Calculated properties

formula	space group	theory	remark	result
lead magnesium selenide (PbMgSe2)	No. 187	PBE+D3(BJ)	doubtful	mean density of states in a window of roughly ±0.2 eV centred on E_F 0.235 states/eV per atom
ErAs	Fm-3m	WC	not the ground state	largest on-site spin moment 2.633 μ_B
terbium manganese silicide (TbMnSi2)	No. 62	DFT (PBE)	-	lattice constant a 6.669 angstrom; b lattice parameter 6.091 angstrom; c-axis lattice parameter 6.598 angstrom
SnSi4C5	I-4m2	r2SCAN meta-GGA	-	m_e* 0.29 m0